Simulation summary

1. MgAl10O16 in R3m: r2SCAN heat of formation -3.3 eV atom⁻¹
2. SrZrGeO5 in C2/c, #15: r2SCAN heat of formation -3.0 eV atom⁻¹